Calculated properties

| crystal | space group | case | functional | remark | result |
|---|---|---|---|---|---|
| K2ZrCl4Br2 | I4/m | - | LDA | - | mean atomic volume 26.3 Å3/atom |
| Au4 Co1 Cu1 Ni2 | P4mm | - | r²SCAN | doubtful | E_f 0.11 eV/atom |
| Co1 Ge3 Ni3 Zr2 | Amm2 | -1% biaxial strain in the (001) plane | r²SCAN | - | mean atomic volume 14.0 Å3/atom |
| Cu6 Mn1 Ni5 | Immm | at 6 GPa | SOGGA11 | - | net magnetization 0.38 μB/atom |
| S2 Ti1 Zr1 | Pmma | - | r²SCAN | - | density of electronic states g(E) within roughly 0.2 eV on either side of the Fermi level 0.488 states/eV per atom |
| BaCa2Ag3O6 | C2/m | on the lattice of BaSr2Ag3O6 | r²SCAN | - | density of electronic states g(E) within roughly 0.4 eV on either side of the Fermi level 0.163 states/eV per atom |
| Co10 Mo1 Nb1 | R-3 | - | r²SCAN | - | density of electronic states g(E) within roughly 0.4 eV on either side of the Fermi level 0.962 states/eV per atom; spin polarization P close to the Fermi level -48.78 %; maximum spin magnetic moment on a single atom 1.544 Bohr magnetons |
| Al5 Mn4 Ni1 | P4/mmm | - | PET-OMat-S (machine-learned potential) | - | bulk elastic modulus 144 GPa |